Compound  Space group  System  Functional  Remark  Result
2H graphite (carbon)  -  +1% (0001) biaxial strain, out-of-plane dimension fixed  rev-vdW-DF2  -  total energy per atom referenced to zero strain 6.072 meV atom⁻¹; average in-plane normal stress (+ tensile, − compressive) 11.94 GPa
Ge2Si  I41/amd  +1% biaxial strain in the (001) plane  PBEsol  -  total energy per atom referenced to zero strain 1.878 meV atom⁻¹; average in-plane normal stress (+ tensile, − compressive) 1.366 GPa
zinc-blende ZnS  -  (001) plane strained biaxially by -3%  Stillinger-Weber (force field)  -  total energy per atom referenced to zero strain 13.10 meV atom⁻¹; average in-plane normal stress (+ tensile, − compressive) -4.125 GPa
Al2AsP  #156  (11-20) plane strained biaxially by -2.4%  PET-OMat-S+D3(BJ) (machine-learned potential)  -  total energy per atom referenced to zero strain 11.85 meV atom⁻¹; average in-plane normal stress (+ tensile, − compressive) -3.599 GPa
ScAlN2  P-4m2  -2.4% biaxial strain in the (001) plane, other dimensions held  PBE  -  total energy per atom referenced to zero strain 17.08 meV atom⁻¹; average in-plane normal stress (+ tensile, − compressive) -9.131 GPa
C2GeSi  #160  (0001) plane strained biaxially by +2%  GFN1-xTB (tight binding)  -  total energy per atom referenced to zero strain 11.89 meV atom⁻¹; average in-plane normal stress (+ tensile, − compressive) 7.539 GPa
cuprous oxide  #224  under uniaxial strain of +1.5% in the [001] direction  PET-OMat-S (machine-learned potential)  -  total energy per atom referenced to zero strain -0.213 meV atom⁻¹; σ_uniaxial (tensile > 0) -0.311 GPa
2H-silicon  -  under uniaxial strain of +1.5% in the [11-20] direction  r2SCAN  -  total energy per atom referenced to zero strain 2.520 meV atom⁻¹; σ_uniaxial (tensile > 0) 2.664 GPa
silver  -  (001) plane strained biaxially by -3%  PBEsol  doubtful  total energy per atom referenced to zero strain 9.644 meV atom⁻¹
rock-salt magnesium sulfide  -  under uniaxial strain of -1.5% in the [110] direction  r2SCAN  -  total energy per atom referenced to zero strain 1.797 meV atom⁻¹; σ_uniaxial (tensile > 0) -2.226 GPa
rutile SnO2  P42/mnm  +1% uniaxial strain along [001], other dimensions held  PBEsol  -  total energy per atom referenced to zero strain 1.323 meV atom⁻¹; σ_uniaxial (tensile > 0) 3.892 GPa
rhombohedral LaAlO3  R-3c  +0.5% biaxial strain in the (0001) plane  PBE+D3(BJ)  -  total energy per atom referenced to zero strain 0.732 meV atom⁻¹; average in-plane normal stress (+ tensile, − compressive) 2.096 GPa
zinc-blende cadmium sulfide  -  (001) plane strained biaxially by +3%  PBEsol  -  total energy per atom referenced to zero strain 5.946 meV atom⁻¹; average in-plane normal stress (+ tensile, − compressive) 1.320 GPa
WC-type zirconium monotelluride  -  under uniaxial strain of -1.2% in the [0001] direction  r2SCAN  -  total energy per atom referenced to zero strain 1.422 meV atom⁻¹; σ_uniaxial (tensile > 0) -1.621 GPa
indium phosphide  -  under uniaxial strain of -1% in the [111] direction  PET-OMat-S+D3(BJ) (machine-learned potential)  -  total energy per atom referenced to zero strain 0.868 meV atom⁻¹; σ_uniaxial (tensile > 0) -1.046 GPa
titanium  #191  (0001) plane strained biaxially by -1.5%  PET-OMat-S (machine-learned potential)  -  total energy per atom referenced to zero strain 6.870 meV atom⁻¹; average in-plane normal stress (+ tensile, − compressive) -4.438 GPa
Zn2SSe  P-4m2  +4.5% biaxial strain in the (001) plane, other dimensions held  PBEsol  -  total energy per atom referenced to zero strain 34.19 meV atom⁻¹; average in-plane normal stress (+ tensile, − compressive) 5.787 GPa
cadmium oxide  #225  +1.5% (111) biaxial strain, out-of-plane dimension fixed  SevenNet-0 (machine-learned potential)  -  total energy per atom referenced to zero strain 5.517 meV atom⁻¹; average in-plane normal stress (+ tensile, − compressive) 4.175 GPa
rock-salt SrTe  Fm-3m  +3.6% biaxial strain in the (111) plane  LDA  -  total energy per atom referenced to zero strain 14.81 meV atom⁻¹; average in-plane normal stress (+ tensile, − compressive) 1.984 GPa
MgO2Zn  #123  +3% [001]/[100] shear strain  PBE+D3(BJ)  -  total energy per atom referenced to zero strain 2.913 meV atom⁻¹; shear stress τ 3.398 GPa
gamma-titanium aluminide  #123  under uniaxial strain of +1% in the [110] direction  MEAM (force field)  -  total energy per atom referenced to zero strain 0.525 meV atom⁻¹; σ_uniaxial (tensile > 0) 1.020 GPa
Al3NP2  #156  (11-20) plane strained biaxially by -0.8%  PET-OMat-S (machine-learned potential)  -  total energy per atom referenced to zero strain 1.321 meV atom⁻¹; average in-plane normal stress (+ tensile, − compressive) -1.566 GPa
nickeline (NiAs)  P63/mmc  +2% biaxial strain in the (11-20) plane  PET-OMat-S (machine-learned potential)  -  total energy per atom referenced to zero strain 5.490 meV atom⁻¹; average in-plane normal stress (+ tensile, − compressive) 2.925 GPa
α-tin  #227  +1.6% (110) biaxial strain, out-of-plane dimension fixed  GFN1-xTB (tight binding)  -  total energy per atom referenced to zero strain 7.296 meV atom⁻¹; average in-plane normal stress (+ tensile, − compressive) 2.026 GPa